First-principles data

Compound  Symmetry  Case  Method  Remark  Result  expt.
AuCuMg3Y2  C2  Amm2 ordered phase  DFT-PBEsol  -  density of states within about 0.4 eV of the Fermi energy 0.634 states/eV per atom  -
GaInO3  Cmc21  -1% (010) biaxial strain  rev-vdW-DF2  doubtful  reciprocal of the direction-averaged inverse hole effective mass 1.516 mₑ  -
Ge2Ir2Nb  I4/mmm  -  RPA@r²SCAN  -  heat of formation -0.12 eV/atom  -
S3SeSn2Sr2  I4/mmm  -  PET-MAD-S 1.6 (machine-learned potential)  -  bulk modulus K 52 GPa  -
Ni3Fe4  I4/mmm  -  GAM  -  net magnetic moment μ 1.91 μB/atom  -
GeLi2Se4Zn  I-42m  -  DFT-HSE06  -  density 4.200 g/cm3; average nearest-neighbor distance ⟨d_NN⟩ 2.420 angstrom; unit-cell edge length a 5.573 angstrom; c-axis length 11.91 angstrom; average nearest-neighbor distance at the 4-coordinate Se site 2.471 angstrom  GeLi2Se4Zn (monoclinic, Pc): density 4.193 g/cm³ (calculated from X-ray cell)
Cu2HgS2SeSiTe  Cm  +3% axial strain in the [001] direction  DFT-PBEsol  -  energy relative to the unstrained structure 3.796 meV atom⁻¹; applied uniaxial stress (σ > 0 for tension) 1.913 GPa  -
GeLaMn2Si  I4mm  magnetic moments reversed on every other (001) plane  DFT-PBEsol  -  unit-cell edge length a 3.987 angstrom; c-axis length 10.69 angstrom; density 6.832 g/cm3; average nearest-neighbor distance ⟨d_NN⟩ 2.519 angstrom  -
F6NbZn  Fm-3m  -1% (001) biaxial strain  DFT-r2SCAN  doubtful: the average over energy may be far from the value at the Fermi level itself, and can even change the other way  density of states within about 0.2 eV of the Fermi energy 1.849 states/eV per atom  -
CrMo2N5W2  P3m1  P3m1-ordered, unlike-pair fraction 9%  DFT-PBEsol  -  volume per atom 9.6 Å3/atom  -
AsAu3S4  I-42m  -  DFT-r2SCAN  -  density of states within about 0.2 eV of the Fermi energy 0.096 states/eV per atom  -
CePtSi  I41md  -  rVV10+SOC  -  density of states within about 0.2 eV of the Fermi energy 2.243 states/eV per atom  -
zinc-blende MgS  -  -  AFQMC  -  cohesive energy 3.984 eV/atom  MgS (Fm-3m): cohesive energy 185 kcal/mol (298 K)
CrMo4Ni  P3m1  -  DFT-PBEsol  -  volume per atom 14.2 Å3/atom  -
In2Ni5  Cccm  -3% (001) biaxial strain  DFT-r2SCAN  -  volume per atom 12.9 Å3/atom  -
AsLu8PS4  Amm2  -  MACE-MPA-0 (machine-learned potential)  -  heat of formation -1.44 eV/atom  -